Computed values

## baddeleyite-type HfO2, Os_Hf defect, spin state with total moment 1 μB for defect charge +3 and 2 μB for defect charge +2
DFT-r2SCAN results
remark: the host also self-traps holes; such barriers missed their lab check, and real ones can be far lower
ΔE_b for hole capture, q = +2 (classical, from potential energy curves along the configuration coordinate): 0.17 eV